Calculated properties

monoclinic Li17CoO18 (C2, monoclinic), pair arrangement: intermediate
functional: AK13
total spin magnetic moment of the cell: 4.001 μ_B
highest spin moment of any atom: 1.112 μ_B

rhombohedral ordered Mg0.25Cd0.25Zn0.5O (R3m, rhombohedral), Bi incorporated on the Cd sublattice (BiCd), 1 of 4 replaced
functional: vdW-DF-C09
remark: doubtful
total spin magnetic moment of the cell: 0.139 μ_B
highest spin moment of any atom: 0.015 μ_B

hexagonal gallium(III) sulfide, Co incorporated on the Ga sublattice (CoGa) (site 1 of 2), 1 of 12 replaced
functional: GGA-PBEsol
total spin magnetic moment of the cell: 2 μ_B
highest spin moment of any atom: 1.569 μ_B

Ruddlesden-Popper strontium orthotitanate (I4/mmm, tetragonal), Cd incorporated on the Ti sublattice (CdTi), 1 of 5 replaced
functional: r²SCAN
total spin magnetic moment of the cell: 2 μ_B
highest spin moment of any atom: 0.319 μ_B

βII-lithium iron silicate, Cr incorporated on the Fe sublattice (CrFe), 1 of 4 replaced
functional: optB88-vdW
total spin magnetic moment of the cell: 16 μ_B
highest spin moment of any atom: 3.543 μ_B

rhombohedral KRhSe2 (R3m, rhombohedral), Mn incorporated on the Rh sublattice (MnRh), dopant: Mn, 25%
functional: r²SCAN
total spin magnetic moment of the cell: 4 μ_B
highest spin moment of any atom: 4.106 μ_B

CrTi2ZrN4 (I4/mmm), neutral Zr vacancy, 32-atom cell
functional: MGGAC
remark: doubtful
total spin magnetic moment of the cell: 9.584 μ_B

GaPO2S2 (P1), neutral Cu interstitial, 36-atom cell
functional: r2SCAN+rVV10
total spin magnetic moment of the cell: 1 μ_B
highest spin moment of any atom: 0.147 μ_B

Mg3Cd3Se2Te4 (P3m1), In substituting for Cd (site 1 of 3), 1 in 9
functional: r2SCANh
remark: doubtful
total spin magnetic moment of the cell: 0.500 μ_B
highest spin moment of any atom: 0.129 μ_B

orthorhombic Hf2WIrO8 (Cmmm, orthorhombic), neutral O interstitial (O_i), 24-atom simulation cell
functional: r2SCAN+D3(BJ)
total spin magnetic moment of the cell: 0.000 μ_B
highest spin moment of any atom: 0.000 μ_B

tetragonal LiCaN (P42/mmc, tetragonal), neutral H interstitial (H_i), 24-atom simulation cell
functional: HSE
remark: doubtful
total spin magnetic moment of the cell: 0.250 μ_B
highest spin moment of any atom: 0.004 μ_B

CaSnN2 (R-3m), neutral Sn vacancy, 28-atom cell
functional: PBEsol+D3(BJ)
total spin magnetic moment of the cell: 3.99 μ_B
highest spin moment of any atom: 0.491 μ_B

Li2SiTeO6 (R3), Nb substituting for Te, 1 in 7
functional: GGA-PBEsol
total spin magnetic moment of the cell: 1 μ_B
highest spin moment of any atom: 0.120 μ_B

ZnV2O4 (I41/amd), Si substituting for Zn, 1 in 4
functional: HSE12s
remark: not the ground state
total spin magnetic moment of the cell: 18 μ_B
highest spin moment of any atom: 2.269 μ_B

tetragonal ordered Sr0.5Ca0.5TiN2 (P4mm, tetragonal), neutral vacancy on the Ti sublattice (VTi) (site 1 of 2), 32-atom simulation cell
functional: MGGAC
remark: doubtful
total spin magnetic moment of the cell: 3.958 μ_B

monoclinic CaP4 (P21/c, monoclinic), neutral vacancy on the P sublattice (VP) (3-fold site), 30-atom simulation cell
functional: r²SCAN
total spin magnetic moment of the cell: 1 μ_B
highest spin moment of any atom: 0.259 μ_B

triclinic RbSbF3Br (P-1, triclinic), Ge incorporated on the Sb sublattice (GeSb), 1 of 6 replaced
functional: BLYP
total spin magnetic moment of the cell: 1 μ_B
highest spin moment of any atom: 0.371 μ_B

AgBC4N4 (P-43m), Ti substituting for Ag, 1 in 4
functional: vdW-DF-cx
total spin magnetic moment of the cell: 1 μ_B
highest spin moment of any atom: 0.712 μ_B

monoclinic Mg3Sc2SiO8 (Cm, monoclinic), neutral Mg-on-Sc antisite (MgSc) (site 1 of 2), 28-atom simulation cell
functional: r²SCAN
total spin magnetic moment of the cell: 1 μ_B
highest spin moment of any atom: 0.364 μ_B

orthorhombic Rb2RhCo2S4 (Fmmm, orthorhombic), Pd incorporated on the Co sublattice (PdCo), 1 of 8 replaced
functional: vdW-DF-cx
total spin magnetic moment of the cell: 11 μ_B
highest spin moment of any atom: 1.076 μ_B

cubic Mg6NiO8 (Fm-3m, cubic), neutral Mg interstitial (Mg_i), 30-atom simulation cell
functional: r2SCAN+rVV10
total spin magnetic moment of the cell: 2 μ_B
highest spin moment of any atom: 0.908 μ_B

monoclinic ordered Cs0.5K0.5O (C2/c, monoclinic), Ba incorporated on the K sublattice (BaK), 1 of 8 replaced
functional: GGA-PBEsol
remark: doubtful
total spin magnetic moment of the cell: 0.103 μ_B
highest spin moment of any atom: 0.002 μ_B

zinc-blende GaAs (F-43m), Sb substituting for Ga, 12.5% Sb
functional: LMBJ
total spin magnetic moment of the cell: 0.000 μ_B
highest spin moment of any atom: 0.000 μ_B

tungstenite (tungsten disulfide) (P63/mmc, hexagonal), Zr incorporated on the W sublattice (ZrW), 1 of 8 replaced
functional: rVV10
remark: doubtful
total spin magnetic moment of the cell: 0.295 μ_B
highest spin moment of any atom: 0.044 μ_B

KBa4Bi3O (I4/mcm), neutral O vacancy, 36-atom cell
functional: DFT-LDA
total spin magnetic moment of the cell: 0.000 μ_B
highest spin moment of any atom: 0.000 μ_B

orthorhombic RbKAlF5 (Pmmm, orthorhombic), neutral vacancy on the Al sublattice (VAl), 32-atom simulation cell
functional: r2SCAN+rVV10
total spin magnetic moment of the cell: 3 μ_B
highest spin moment of any atom: 0.619 μ_B

tetragonal MgVPd14 (P4/mmm, tetragonal), Ag incorporated on the Pd sublattice (Ag_Pd) (site 1 of 5), 1 of 28 replaced
functional: r2SCAN+D3(BJ)
remark: doubtful
total spin magnetic moment of the cell: 2.018 μ_B

orthorhombic GaAl6N7 (Imm2, orthorhombic), C incorporated on the N sublattice (CN) (site 1 of 4), dopant: C, 7.14%
functional: WC
total spin magnetic moment of the cell: 0.999 μ_B
highest spin moment of any atom: 0.564 μ_B

scheelite-type zirconium silicate, K incorporated on the Zr sublattice (KZr), 1 of 4 replaced
functional: r2SCAN+rVV10
total spin magnetic moment of the cell: 3 μ_B
highest spin moment of any atom: 0.416 μ_B

ZnN6 (C2), F substituting for N (site 4 of 8), 2.78% F
functional: optPBE-vdW
total spin magnetic moment of the cell: 2 μ_B
highest spin moment of any atom: 0.632 μ_B

hexagonal Y3CuSiSe7 (P63, hexagonal), neutral vacancy on the Y sublattice (VY), 24-atom simulation cell
functional: GGA-PBEsol
remark: doubtful: the moment doesn't fit the electron count, so bands are partly filled on this k-mesh
total spin magnetic moment of the cell: 0.546 μ_B
highest spin moment of any atom: 0.138 μ_B

In2Al4P5Sb (P3m1), neutral Cu interstitial, 36-atom cell
functional: r²SCAN
remark: doubtful
total spin magnetic moment of the cell: 1 μ_B